Calculated properties

1. LaAu3 (P6_3/mmc): r2SCAN+SOC electronic density of states near the Fermi level (within about 0.4 eV) 0.390 states/eV per atom
2. Ti6GaSn2 (P31m): SCAN+rVV10 electronic density of states near the Fermi level (within about 0.4 eV) 0.870 states/eV per atom